r²SCAN gives VRb$_2$I$_5$Br [I4mm, tetragonal] a max. atomic spin moment m$_s$ of 1.318 Bohr magnetons.